DFT results

crystal & method & remark & result \\
\hline
R-3m PtCoO2(0001) on Fm-3m Pt(111) & r²SCAN+rVV10 & - & ideal work of separation 5.24 J/m^2; minimum interfacial distance 2.78 Å; ΔΦ (PtCoO$_{2}$ relative to Pt) -0.46 eV \\
cubic CdS (100) on top of cubic RuS$_{2}$ (100) & r²SCAN+rVV10 & - & ideal work of separation 1.02 J/m^2; minimum interfacial distance 2.60 Å; dipole potential step across the interface -0.95 eV \\
Al (111) on B-terminated aluminium diboride-structured TaB$_{2}$ (0001) & r²SCAN+rVV10 & - & ideal work of separation 2.39 J/m^2; W$_{adh}$ (upper limit 2 × metal surface energy) 2.06 J/m^2; Young–Dupré contact angle 0 °; metal–substrate distance 2.05 Å \\
P6/mmm YSi2(10-11) on Pnma LaFeO3(100) & r²SCAN+rVV10 & this method failed a lab check: work of separation & ideal work of separation 1.57 J/m^2 \\
Rh (111) on scheelite-structured PbWO$_{4}$ (101) & r²SCAN+rVV10 & this method failed a lab check: a work of adhesion's change between two substrates & ideal work of separation 0.90 J/m^2; W$_{adh}$ (upper limit 2 × metal surface energy) 0.90 J/m^2; Young–Dupré contact angle 132 ° \\
tetragonal CdZnTe$_{2}$ (001) [zincblende (100)] on top of orthorhombic InBr (010) & r²SCAN+rVV10 & - & ideal work of separation 0.32 J/m^2; minimum interfacial distance 2.67 Å; dipole potential step across the interface 0.73 eV \\
P21/m Ir4Si5(100) on Fm-3m TaC(100) & r²SCAN+rVV10 & - & ideal work of separation 2.27 J/m^2; minimum interfacial distance 1.88 Å; ΔΦ (Ir$_{4}$Si$_{5}$ relative to TaC) 1.14 eV \\
Co (0001) on C-terminated ζ-Fe2N-structured W$_{2}$C (110) & r²SCAN+rVV10 & this method failed its lab check & ideal work of separation 3.53 J/m^2; W$_{adh}$ (upper limit 2 × metal surface energy) 3.53 J/m^2; Young–Dupré contact angle 67 ° \\
β′-TaRu (101) on top of rhombohedral KPrS$_{2}$ (10$\bar{1}$4) & r²SCAN+rVV10 & this method failed a lab check: work of separation & ideal work of separation 1.32 J/m^2 \\
trigonal TiS$_{2}$ (0001) on top of tetragonal AlInAs$_{2}$ (112) [zincblende (110)] & r²SCAN+rVV10 & - & ideal work of separation 0.33 J/m^2; minimum interfacial distance 2.31 Å; dipole potential step across the interface 1.30 eV \\
P63/mmc BN(0001) on Pm-3m CsAu(110) & r²SCAN+rVV10 & - & ideal work of separation 0.33 J/m^2; minimum interfacial distance 3.44 Å; dipole potential step across the interface -0.03 eV \\
orthorhombic Si$_{2}$CN$_{4}$ (100) on top of tetragonal AgInSe$_{2}$ (110) & r²SCAN+rVV10 & - & ideal work of separation 0.80 J/m^2; minimum interfacial distance 1.89 Å; dipole potential step across the interface 0.72 eV \\
cubic CdS (110) on top of monoclinic AlWO$_{4}$ (20$\bar{1}$) & r²SCAN+rVV10 & - & ideal work of separation 0.35 J/m^2; minimum interfacial distance 2.37 Å; dipole potential step across the interface 0.31 eV \\
cubic ScAs (100) on top of tetragonal MoSi$_{2}$ (001) & r²SCAN+rVV10 & - & ideal work of separation 1.46 J/m^2; minimum interfacial distance 2.39 Å; ΔΦ (ScAs relative to MoSi$_{2}$) -0.26 eV \\
Pd (111) on ZrO$_{2}$ (100) (polar orthorhombic hafnia type) & r²SCAN+rVV10 & this method failed a lab check: a work of adhesion's change between two substrates & ideal work of separation 1.34 J/m^2; W$_{adh}$ (upper limit 2 × metal surface energy) 1.34 J/m^2; Young–Dupré contact angle 107 ° \\
orthorhombic GeS (001) on top of rhombohedral GeTe (11$\bar{2}$0) & r²SCAN+rVV10 & - & ideal work of separation 0.33 J/m^2; minimum interfacial distance 2.64 Å; dipole potential step across the interface 0.07 eV \\
tetragonal Nd$_{2}$O$_{2}$Te (102) on top of orthorhombic SiS$_{2}$ (010) & r²SCAN+rVV10 & - & ideal work of separation 0.33 J/m^2; minimum interfacial distance 3.08 Å; dipole potential step across the interface -0.09 eV \\
Os(0001) on PbO(001) (litharge structure) & r²SCAN+rVV10 & this method failed a lab check: a work of adhesion's change between two substrates & ideal work of separation 1.11 J/m^2; W$_{adh}$ (upper limit 2 × metal surface energy) 1.11 J/m^2; Young–Dupré contact angle 134 ° \\
Cu (111) on MnP-structured NiGe (111) & r²SCAN+rVV10 & - & ideal work of separation 2.70 J/m^2; W$_{adh}$ (upper limit 2 × metal surface energy) 2.70 J/m^2; Young–Dupré contact angle 63 °; metal–substrate distance 1.95 Å \\
Cmcm InBr(111) on Pnma Nd2S3(100) & r²SCAN+rVV10 & - & ideal work of separation 0.64 J/m^2; minimum interfacial distance 2.64 Å; dipole potential step across the interface -0.52 eV \\
Fm-3m ZrO2(111) on Pnnm OsSb2(110) & r²SCAN+rVV10 & - & ideal work of separation 0.54 J/m^2; minimum interfacial distance 2.10 Å; dipole potential step across the interface -0.05 eV \\
Au (001) on β-NaFeO2-structured MgSiN$_{2}$ (100) & r²SCAN+rVV10 & this method failed its lab check & ideal work of separation 1.58 J/m^2; W$_{adh}$ (upper limit 2 × metal surface energy) 1.58 J/m^2; Young–Dupré contact angle 82 ° \\
rhombohedral As (0001) on top of hexagonal Ti$_{2}$AlC (0001) & r²SCAN+rVV10 & - & ideal work of separation 2.36 J/m^2; minimum interfacial distance 2.49 Å; ΔΦ (As relative to Ti$_{2}$AlC) -0.52 eV \\
tetragonal AlInP$_{2}$ (112) [zincblende (110)] on top of trigonal SnSe$_{2}$ (0001) & r²SCAN+rVV10 & - & ideal work of separation 0.29 J/m^2; minimum interfacial distance 2.25 Å; dipole potential step across the interface -0.50 eV \\